Calculated properties

NbRhCo4 [F-43m]
functional: LDA (VWN)
magnetic moment: 0.92 μ_B/atom

W2Co3Cu [R-3m]
functional: HSEsol
magnetic moment: 1.15 μ_B/atom